First-principles data

Task: estimate the vdW-DF3-opt1 result for Al1 Ga5 N4 P2 (R3, No. 146).
Answer: calculated largest gap near E_F 0.386 eV and calculated energy gap between occupied and unoccupied states 0.386 eV

Task: estimate the OFR2 result for Mo1 Ta1 W4 (P-3m1, No. 164).
Answer: density of states within about 0.4 eV of the Fermi energy 0.434 states/eV per atom

Task: estimate the SCAN result for a (001)-oriented surface of scheelite-type RbO4I (t_film = 12.9 Å).
Answer: calculated E_g^dir 3.341 eV

Task: estimate the MGGAC result for the (10-10) surface of Zr3PtPd2Zn3 (P-62m) (18.5 Å film).
Answer: density of states within about 0.2 eV of the Fermi energy 0.717 states/eV per atom

Q: What does MS0 give for a (010)-oriented surface of C5 Ta2 Zr4 (C2/m, No. 12) (t_film = 9.7 Å) (remark: doubtful: it includes the strain energy of another functional's geometry)?
A: The surface energy σ is 3.88 J/m².

Task: estimate the DFT-PBEsol result for Ga substituting for Co (site 5 of 5) in IrCo14Ni (P4/mmm) (1 in 28) (remark: doubtful).
Answer: net spin magnetic moment per cell 44.5 Bohr magnetons

Q: What does DFT (r2SCAN) give for Au1 Pd3 Sr4 Zn4 (Pm, No. 6)?
A: The polycrystalline transverse sound velocity is 1.807 km/s and the θ_D from elastic constants is 213.3 K.

Q: What does DFT (LDA) give for CrRh3 (Pm-3m)?
A: The net spin moment is 0.25 Bohr magnetons per atom.